First-principles data

r²SCAN gives In₂AuPd₂ (Cmc2₁, #36) a ħω_p (intraband, unscreened) of 5.65 eV, a lowest principal unscreened plasma frequency of 4.69 eV, a lowest plasmon frequency of 11.00 eV, a −ε_1/ε_2 at 633 nm of 0.53, an absorptance averaged over the solar spectrum in the opaque limit of 32 % and a light transmittance τ_v of a 10 nm layer of 31 %.